Calculated properties

compound  symmetry  case  functional  result
Sr2InRuO6  Fm-3m, no. 225  99Ru Mössbauer spectrum  r2SCAN  isomer shift against Ru metal (Ru) 0.08 mm/s; quadrupole coupling (Ru) -0.01 mm/s; field gradient Vzz (Ru) -0.075 ×10²¹ V/m²; field gradient's asymmetry (Ru) 0.00
Sc7Ru2Te2  Imm2  99Ru Mössbauer spectrum  r2SCAN  isomer shift against Ru metal (Ru) 0.25 mm/s; quadrupole coupling (Ru) -0.80 mm/s; field gradient Vzz (Ru) -10.3 ×10²¹ V/m²; field gradient's asymmetry (Ru) 0.89
MgFe3Ru3P4  P-6m2, no. 187  99Ru Mössbauer spectrum  r2SCAN  isomer shift against Ru metal (Ru) -0.46 mm/s
ScRu2Ga  P4/mmm  99Ru Mössbauer spectrum  r2SCAN  isomer shift against Ru metal (Ru) -0.40 mm/s; quadrupole coupling (Ru) 0.05 mm/s; field gradient Vzz (Ru) 0.62 ×10²¹ V/m²; field gradient's asymmetry (Ru) 0.00
HfRuGa  P-62m  99Ru Mössbauer spectrum  r2SCAN  isomer shift against Ru metal (Ru) -0.29 mm/s; quadrupole coupling (Ru) 0.59 mm/s; field gradient Vzz (Ru) 7.55 ×10²¹ V/m²; field gradient's asymmetry (Ru) 0.07
ScZrRuAg  P4mm, no. 99  99Ru Mössbauer spectrum  r2SCAN  isomer shift against Ru metal (Ru) 0.02 mm/s; quadrupole coupling (Ru) 0.16 mm/s; field gradient Vzz (Ru) 2.05 ×10²¹ V/m²; field gradient's asymmetry (Ru) 0.00
MnRuPdGa  F-43m  99Ru Mössbauer spectrum  r2SCAN  isomer shift against Ru metal (Ru) -0.56 mm/s; quadrupole coupling (Ru) 0.01 mm/s; field gradient Vzz (Ru) 0.139 ×10²¹ V/m²; field gradient's asymmetry (Ru) 0.00
TiRuRhGa  F-43m  99Ru Mössbauer spectrum  r2SCAN  isomer shift against Ru metal (Ru) -0.42 mm/s; quadrupole coupling (Ru) 0.00 mm/s
NiRuGe2  Pmc2_1, no. 26  99Ru Mössbauer spectrum  r2SCAN  isomer shift against Ru metal (Ru) -0.53 mm/s; quadrupole coupling (Ru) 0.55 mm/s; field gradient Vzz (Ru) 7.08 ×10²¹ V/m²; field gradient's asymmetry (Ru) 0.37
Y7Ru2Se2  Imm2, no. 44  99Ru Mössbauer spectrum  r2SCAN  isomer shift against Ru metal (Ru) 0.18 mm/s; quadrupole coupling (Ru) -0.70 mm/s; field gradient Vzz (Ru) -9.04 ×10²¹ V/m²; field gradient's asymmetry (Ru) 0.65
BaSr2RuO6  P2_1/c, no. 14  99Ru Mössbauer spectrum  r2SCAN  isomer shift against Ru metal (Ru) 0.30 mm/s; quadrupole coupling (Ru) -0.90 mm/s; field gradient Vzz (Ru) -11.7 ×10²¹ V/m²; field gradient's asymmetry (Ru) 0.16
Y4RuSb  C2/c, no. 15  99Ru Mössbauer spectrum  r2SCAN  isomer shift against Ru metal (Ru) 0.15 mm/s; quadrupole coupling (Ru) -0.75 mm/s; field gradient Vzz (Ru) -9.70 ×10²¹ V/m²; field gradient's asymmetry (Ru) 0.35
Fe2RuIr6  P-1, no. 2  99Ru Mössbauer spectrum  r2SCAN  isomer shift against Ru metal (Ru) -0.18 mm/s; quadrupole coupling (Ru) 0.29 mm/s; field gradient Vzz (Ru) 3.80 ×10²¹ V/m²; field gradient's asymmetry (Ru) 0.82
Ru(TeO3)2  P2_1/c, no. 14  99Ru Mössbauer spectrum  r2SCAN  isomer shift against Ru metal (Ru) -0.24 mm/s; quadrupole coupling (Ru) 1.45 mm/s; field gradient Vzz (Ru) 18.8 ×10²¹ V/m²; field gradient's asymmetry (Ru) 0.07
ZrTaFeRu  P4mm, no. 99  99Ru Mössbauer spectrum  r2SCAN  isomer shift against Ru metal (Ru) 0.02 mm/s; quadrupole coupling (Ru) 0.05 mm/s; field gradient Vzz (Ru) 0.62 ×10²¹ V/m²; field gradient's asymmetry (Ru) 0.00
MnRu2Ir5  I4/mmm, no. 139  99Ru Mössbauer spectrum  r2SCAN  isomer shift against Ru metal (Ru) -0.09 mm/s; quadrupole coupling (Ru) -0.06 mm/s; field gradient Vzz (Ru) -0.79 ×10²¹ V/m²; field gradient's asymmetry (Ru) 0.00
LaRuSiN  P4/nmm, no. 129  99Ru Mössbauer spectrum  r2SCAN  isomer shift against Ru metal (Ru) -0.17 mm/s; quadrupole coupling (Ru) 0.94 mm/s; field gradient Vzz (Ru) 12.2 ×10²¹ V/m²; field gradient's asymmetry (Ru) 0.00
Na3RuH7  P4_2/mnm, no. 136  99Ru Mössbauer spectrum  r2SCAN  isomer shift against Ru metal (Ru) -0.09 mm/s; quadrupole coupling (Ru) -0.64 mm/s; field gradient Vzz (Ru) -8.26 ×10²¹ V/m²; field gradient's asymmetry (Ru) 0.34
RuSb2Te  Immm, no. 71  99Ru Mössbauer spectrum  r2SCAN+rVV10  isomer shift against Ru metal (Ru) -0.50 mm/s; quadrupole coupling (Ru) 0.66 mm/s; field gradient Vzz (Ru) 8.52 ×10²¹ V/m²; field gradient's asymmetry (Ru) 0.32
WFeRuIr  Pmmm, no. 47  99Ru Mössbauer spectrum  r2SCAN  isomer shift against Ru metal (Ru) -0.05 mm/s; quadrupole coupling (Ru) 0.35 mm/s; field gradient Vzz (Ru) 4.50 ×10²¹ V/m²; field gradient's asymmetry (Ru) 0.24
Na4RuN3  Cc, no. 9  99Ru Mössbauer spectrum  r2SCAN  isomer shift against Ru metal (Ru) 0.76 mm/s; quadrupole coupling (Ru) -0.77 mm/s; field gradient Vzz (Ru) -10.0 ×10²¹ V/m²; field gradient's asymmetry (Ru) 0.69
Cr6RuIr5  Immm, no. 71  99Ru Mössbauer spectrum  r2SCAN  isomer shift against Ru metal (Ru) 0.02 mm/s; quadrupole coupling (Ru) 0.19 mm/s; field gradient Vzz (Ru) 2.52 ×10²¹ V/m²; field gradient's asymmetry (Ru) 0.07
Y2CrRuO7  Imma, no. 74  99Ru Mössbauer spectrum  r2SCAN  isomer shift against Ru metal (Ru) 0.00 mm/s; quadrupole coupling (Ru) 0.50 mm/s; field gradient Vzz (Ru) 6.48 ×10²¹ V/m²; field gradient's asymmetry (Ru) 0.15
LaRuGeN  P4/nmm, no. 129  99Ru Mössbauer spectrum  r2SCAN  isomer shift against Ru metal (Ru) -0.36 mm/s; quadrupole coupling (Ru) 0.63 mm/s; field gradient Vzz (Ru) 8.09 ×10²¹ V/m²; field gradient's asymmetry (Ru) 0.00